Calculated properties

With r2SCAN with HSE06 band edges, we obtain for antisite arsenic on the scandium sublattice in zircon-type ScAsO₄ (in the growth that favours it most) (remark: further charges may be stable) an E_form (EF at midgap) of 1.50 eV. Calculations on the (101̄0) hexagonal antiperovskite BiBa₃N surface (Bi termination above Ba) with r2SCAN+rVV10 yield a surface relaxation Δz of the outer Bi atoms (relative to the slab center, outward positive) of -0.30 angstrom. Calculations on phosphorus-site oxygen in CuPt-ordered In₂AsP (in the growth that favours it most) with r2SCAN+rVV10 with HSE06 band edges yield a formation energy (charge +1, Fermi level at VBM) of 1.15 eV, a formation energy (charge 0, Fermi level at VBM) of 1.94 eV and a formation energy (charge -1, Fermi level at VBM) of 2.98 eV. Calculations on the (110) WFe₂Sr₃O₉ surface (C2/m) (a half layer of Fe termination above O (out of SrO₃), a half layer of Fe, SrO₂ (out of SrO₃), a half layer of Fe and SrO, from the bulk band edges) with r2SCAN+U yield an electron affinity (EA) of 2.39 eV. With DFT (r2SCAN), we obtain for the (100) Mo₅Bi₁₄O₃₆ surface (C2) (O termination above Bi, from the bulk band edges) an electron affinity (EA) of 3.56 eV. With DFT (r2SCAN), we obtain for the (110) RuSrO₃ surface (Cm) (Sr termination above O and 2 O) a WF of 3.74 eV. When RuSrO3 (perovskite, Pnma) is measured, the work function is 5.2 eV. With r2SCAN+rVV10 with HSE06 band edges, we obtain for antisite indium on the aluminum sublattice in AlInAg₂Se₄ (I4̄) (in the growth that favours it most) a formation energy (charge +1, Fermi level at VBM) of 0.31 eV and a formation energy (charge 0, Fermi level at VBM) of 0.09 eV. With DFT (r2SCAN), we obtain for a disordered solid solution of NiₓPd₁₋ₓSi (x = 0.25) (Pnma) an average first-neighbour Ni–Ni interatomic distance of 2.80 angstrom, an average Ni–Pd nearest-neighbor distance of 2.84 angstrom, an average Ni–Si nearest-neighbor distance of 2.40 angstrom, an average first-neighbour Pd–Pd interatomic distance of 2.86 angstrom and an average Pd–Si nearest-neighbor distance of 2.50 angstrom. With r2SCAN with HSE06 band edges, we obtain for antisite calcium on the barium sublattice in Ca₂Ba₃Si₂N₆ (C2/c) (site 4e at 0 0.1 0.25) a number of unpaired electrons (q = +1) of 1 and a number of unpaired electrons (q = 0) of 0.00. With hybrid DFT (HSE06), we obtain for the (01-12) surface of SrGeF6 (R-3) (ending in F over 2 F, from the bulk band edges) an ionization potential of 11.00 eV. With hybrid DFT (HSE06), we obtain for silicon-site aluminum in Lu₂Si₂O₇ (C2/m) a (0/-1) acceptor level above the valence band of 1.21 eV and a (0/-1) acceptor level below the conduction band of 5.32 eV. With hybrid DFT (HSE06), we obtain for N on O's site next to interstitial Li in monoclinic HfO2 (P21/c) (remark: N_O–Li_i(+5) may not be converged) a M_tot (q = +5) of 1 μB.